Calculated properties

optB86b-vdW run on CaWO4 [I41/a] finished: lattice constant a = 5.241 Å, lattice constant c = 11.344 Å [experiment: a = 5.242, c = 11.372 Å (scheelite, 298 K, X-ray diffraction)]